{"formula": "intermetallic VCrPt6", "sg": "P4/mmm", "xc": "DFT-LDA", "mean atomic volume [Å³/atom]": 14.1}